We ran r2SCAN+U on WCs2BrF6 (space group C2/m, monoclinic) and found that its magnetization is 0.050 T.

When AuLaBa2 (space group P4mm, tetragonal) is calculated with DFT-r2SCAN, the magnetization is 0.044 T and the spin polarization ratio at the Fermi level is 4 %.

When In2PtBa6 (space group P2_1/c, monoclinic) is calculated with DFT-r2SCAN, the magnetization is 0.055 T and the spin polarization ratio at the Fermi level is -94 %.

We ran r2SCAN+rVV10 on CsReBr6 (space group C2/c) and found that its magnetization is 0.094 T and its spin polarization ratio at the Fermi level is 100 %.

We ran r2SCAN+U+rVV10 on Sn2CrKCl8 (space group P-1, triclinic) and found that its magnetization is 0.11 T.

We ran DFT-r2SCAN on ZrHf2Sc6 (space group P-6m2, hexagonal) and found that its magnetization is 0.14 T and its spin polarization ratio at the Fermi level is -7 %.

When Mg4CuO5 (space group I4/mmm, tetragonal) is calculated with r2SCAN+U, the magnetization is 0.12 T and the spin polarization ratio at the Fermi level is -100 %.

When InNi9Zr2 (space group P4/mmm, tetragonal) is calculated with DFT-r2SCAN, the magnetization is 0.028 T and the spin polarization ratio at the Fermi level is -63 %.

We ran DFT-r2SCAN on Fe3Te4 (space group R-3, rhombohedral) and found that its magnetization is 0.51 T and its spin polarization ratio at the Fermi level is 43 %.

We ran DFT-r2SCAN on Mo4GaS8 (space group F-43m, cubic) and found that its magnetization is 0.050 T.

We ran r2SCAN+rVV10 on NpTl2KCl8 (space group P2/m, monoclinic) and found that its magnetization is 0.060 T and its spin polarization ratio at the Fermi level is 29 %.

When Cu(C2SO4F3)2·4H2O (space group P-1, triclinic) is calculated with r2SCAN+rVV10, the magnetization is 0.034 T.

We ran r2SCAN+rVV10 on GdTl3Br6 (space group C2, monoclinic) and found that its magnetization is 0.21 T.

We ran r2SCAN+U+rVV10 on CuCs2Br2Cl2 (space group Cmce, orthorhombic) and found that its magnetization is 0.051 T.

When Sc5Pb3 (space group P63/mcm) is calculated with DFT-r2SCAN, the magnetization is 0.029 T and the spin polarization ratio at the Fermi level is 9 %.

When Pt2Rh5Co2 (space group C2/m, monoclinic) is calculated with DFT-r2SCAN, the magnetization is 0.74 T and the spin polarization ratio at the Fermi level is -8 %.